First-principles data

- gas-phase dissociation BMe3(OH2)⁺ → BMe2(OH2) + CH3⁺: ωB97M-V//ωB97X-D3(BJ) (remark: not checked against measurements) dissociation energy (T = 0 K) 5.42 eV
- gas-phase dissociation AuCl(C2H4)⁻ → Au(C2H4)⁻ (as loosely held pieces) + Cl: ωB97M-V//ωB97X-D3(BJ) (remark: not checked against measurements; unsure, as CCSD(T) disagrees) dissociation energy (T = 0 K) 3.68 eV
- the gas-phase dissociation SiOF⁺ → SiO + F⁺: ωB97M-V//ωB97X-D3(BJ) (remark: not checked against measurements) dissociation energy (T = 0 K) 10.84 eV
- the gas-phase dissociation CoCp(CNMe)⁺ → CoCp⁺ + CNMe, CNMe: methyl isocyanide: ωB97M-V//ωB97X-D3(BJ) (remark: not checked against measurements) dissociation energy (T = 0 K) 2.54 eV